Within r²SCAN+SOC, Sr2CaRuO6 (space group I4/m) is found to have a density of states within about 0.2 eV of the Fermi level of 0.315 states/eV per atom, a largest spin moment on one atom of 1.409 μB and a largest orbital moment on one atom, in size of 0.030 μB.